DFT results

According to DFT-r2SCAN, the (11-20) surface of MgIr2Zn6 (R-3m) (10.9 Å film) has a DOS near EF (about ±0.2 eV) of 0.347 states/eV per atom.

According to DFT-r2SCAN, the Zr_Ta defect (site 3 of 3) in ordered TaW0.8Mo0.2 (P4/mmm) (substitution level 1/20) has a DOS near EF (about ±0.4 eV) of 0.778 states/eV per atom.

At the HISS+SOC level, Mg2 Pb3 S3 Se2 (R3m) shows a theoretical VBM–CBM gap of 0.9 eV.

According to TM, the (11-20) surface of Ca1 S1 Se1 Y1 (R3m) (t_film = 7.9 Å) has a DOS near EF (about ±0.2 eV) of 0.637 states/eV per atom.